Simulation summary

When a neutral vacant Sn site (Va_Sn) in Pt5Sn (No. 65) (36-atom cell) is calculated with r2SCAN, the mean radial displacement of the defect's first coordination shell (positive outward) is -0.075 angstrom and the maximum displacement of a host atom from its unrelaxed position is 0.128 angstrom. When a neutral Si-on-Zn antisite (site 2 of 3) in La2Zn4Al3Si (P-4m2) (40-atom cell) is calculated with r2SCAN, the mean radial displacement of the defect's first coordination shell (positive outward) is 0.019 angstrom and the maximum displacement of a host atom from its unrelaxed position is 0.060 angstrom. We ran r2SCAN on neutral Pd on the S site (Pd_S) in Pd3Ag2S (No. 213) (24-atom cell) and found that its mean radial displacement of the defect's first coordination shell (positive outward) is 0.210 angstrom and its maximum displacement of a host atom from its unrelaxed position is 0.414 angstrom. We ran r2SCAN on neutral vanadium on the Rh site in Hf2V3Rh (No. 166) (24-atom cell) and found that its mean radial displacement of the defect's first coordination shell (positive outward) is -0.026 angstrom and its maximum displacement of a host atom from its unrelaxed position is 0.027 angstrom.